| crystal | space group | system | method | remark | result |
|---|---|---|---|---|---|
| BaSrSe2O6 | R-3 | Sb substituting for Se, 1 in 8 | r2SCAN+D3(BJ)-ATM | - | net spin magnetisation per cell 1 Bohr magnetons |
| AcAlS3 (actinium aluminum sulfide) | C2/m | substitutional As on the S site (next to 2 Al), 1 in 18 | PBEsol | - | net spin magnetisation per cell 1 Bohr magnetons; max. atomic spin moment ms 0.293 Bohr magnetons |
| AlCOY | P6_3mc | neutral C vacancy, 32-atom cell | LDA | - | net spin magnetisation per cell 0.096 Bohr magnetons; max. atomic spin moment ms 0.023 Bohr magnetons |
| Sr2AlNbO6 | Fm-3m | Pb substituting for Al, 1 in 4 | r2SCAN+rVV10 | doubtful | net spin magnetisation per cell 0.407 Bohr magnetons; max. atomic spin moment ms 0.082 Bohr magnetons |
| Mg2CdZnO4 | P4/mmm | neutral Zn vacancy, 32-atom cell | r2SCAN+rVV10 | doubtful: the moment doesn't fit the electron count, so bands are partly filled on this k-mesh | net spin magnetisation per cell 1.768 Bohr magnetons; max. atomic spin moment ms 0.178 Bohr magnetons |
| CsAuS (cesium gold sulfide) | Cmcm | substitutional Sb on the S site, 1 in 8 | PBEsol+D3 | - | net spin magnetisation per cell 1 Bohr magnetons; max. atomic spin moment ms 0.227 Bohr magnetons |
| InGa2AlP4 | P3m1 | neutral Ga vacancy (site 1 of 2), 32-atom cell | PBEsol | doubtful: the moment doesn't fit the electron count, so bands are partly filled on this k-mesh | net spin magnetisation per cell 0.818 Bohr magnetons; max. atomic spin moment ms 0.211 Bohr magnetons |
| GeSb2Te4 | R3m | substitutional Ti on the Sb site (site 1 of 2), 1 in 8 | r²SCAN | - | net spin magnetisation per cell 1 Bohr magnetons; max. atomic spin moment ms 1.021 Bohr magnetons |
| SrAl4O7 | C2/c | Te substituting for Al (site 1 of 2), 1 in 8 | BEEF-vdW | - | net spin magnetisation per cell 1 Bohr magnetons; max. atomic spin moment ms 0.358 Bohr magnetons |
| Ba2La2CoTe2O12 | R-3 | neutral F interstitial, 38-atom cell | r²SCAN | - | net spin magnetisation per cell 7 Bohr magnetons; max. atomic spin moment ms 2.944 Bohr magnetons |
| Ge | P43212 | Re substituting for Ge (site 1 of 2), 1 in 48 | PBEsol | doubtful: the moment doesn't fit the electron count, so bands are partly filled on this k-mesh | net spin magnetisation per cell 0.756 Bohr magnetons; max. atomic spin moment ms 0.460 Bohr magnetons |
| ordered MnClBr0.5I0.5 | Cm | neutral Br on the I site, 24-atom cell | SOGGA | - | net spin magnetisation per cell 0.000 Bohr magnetons; max. atomic spin moment ms 4.418 Bohr magnetons |
| HgS4Te2Zn5 | R3 | substitutional Cl on the S site (site 1 of 2), 1 in 8 | PBEsol | doubtful: the moment doesn't fit the electron count, so bands are partly filled on this k-mesh | net spin magnetisation per cell 0.851 Bohr magnetons; max. atomic spin moment ms 0.217 Bohr magnetons |
| SrHfO3 (strontium hafnium oxide) | Cmcm | substitutional Ag on the Sr site (4-fold site), 1 in 8 | LDA | - | net spin magnetisation per cell 1 Bohr magnetons; max. atomic spin moment ms 0.324 Bohr magnetons |
| Ba3Y4O9 (barium yttrium oxide) | R3 | substitutional La on the Ba site (site 3 of 3), 11.1% La | r2SCAN+D3(BJ) | - | net spin magnetisation per cell 1 Bohr magnetons; max. atomic spin moment ms 0.072 Bohr magnetons |
| Li2O (lithium oxide) | Fm-3m | substitutional Be on the Li site, 1 in 32 | PBEsol+SOC | doubtful: the moment doesn't fit the electron count, so bands are partly filled on this k-mesh | net spin magnetisation per cell 0.702 Bohr magnetons; max. atomic spin moment ms 0.007 Bohr magnetons |
| B2CuO6Sn | P-1 | substitutional S on the O site (site 1 of 3), 1 in 18 | SOGGA11 | - | net spin magnetisation per cell 3 Bohr magnetons; max. atomic spin moment ms 0.667 Bohr magnetons |
| Al2As5In4P | P3m1 | neutral Al on the As site (site 5 of 5), 36-atom cell | SCAN0 | doubtful: the moment doesn't fit the electron count, so bands are partly filled on this k-mesh | net spin magnetisation per cell 1 Bohr magnetons; max. atomic spin moment ms 0.092 Bohr magnetons |
| Ca2S4Si | Fddd | substitutional Ag on the Ca site, 1 in 8 | r2SCAN+D3(BJ)-ATM | - | net spin magnetisation per cell 1 Bohr magnetons; max. atomic spin moment ms 0.235 Bohr magnetons |
| SrTiF5 (strontium titanium fluoride) | C2/c | neutral Ti vacancy, 28-atom cell | r²SCAN | - | net spin magnetisation per cell 0.000 Bohr magnetons; max. atomic spin moment ms 0.000 Bohr magnetons |
| CaGeO3 | R-3 | neutral Ge vacancy, 40-atom cell | LAK | - | net spin magnetisation per cell 4 Bohr magnetons; max. atomic spin moment ms 0.593 Bohr magnetons |
| thortveitite (O7Sc2Si2) | - | substitutional Nb on the Sc site, 1 in 6 | MS0 | - | net spin magnetisation per cell 2 Bohr magnetons; max. atomic spin moment ms 1.495 Bohr magnetons |
| Br2Cl2Mn | P-1 | neutral H interstitial defect, 30-atom cell | r2SCAN+rVV10 | - | net spin magnetisation per cell 19 Bohr magnetons; max. atomic spin moment ms 3.830 Bohr magnetons |
| Mg2O4Si | P-3m1 | substitutional Ir on the Mg site (site 1 of 2), 1 in 12 | PBEsol | - | net spin magnetisation per cell 0.999 Bohr magnetons; max. atomic spin moment ms 0.781 Bohr magnetons |